Compound, Symmetry, System, Method, Result
monoclinic Al2Ge2O7, "C2/c, monoclinic", "point defect N_O, Wyckoff position 8f (0.1, 0.08, 0.1)", r2SCAN with HSE06 band edges, emission width at 300 K (electron capture at charge 0) 0.79 eV
Mg5Pd6Si, Cmmm, "(001) surface, ending in 3 Mg over 3 Pd", r2SCAN, work function 3.10 eV